Computed values

Within r²SCAN, an O atom (bonded to 2 In and 1 Zn; to 3 In without the defect; 2.53 Å from the defect) at interstitial H (charge +1; as a hydroxyl; nearest metals Zn at 2.5 Å, In at 2.6 Å, In at 2.6 Å, In at 2.7 Å and Ga at 2.9 Å) in amorphous InGaZnO4 of low density (5.53 g/cm³) (remark: such values missed their lab check; a learned potential made the glass) is found to have a quadrupole coupling C_Q of ¹⁷O of 3.87 MHz and a field-gradient asymmetry η of 0.73.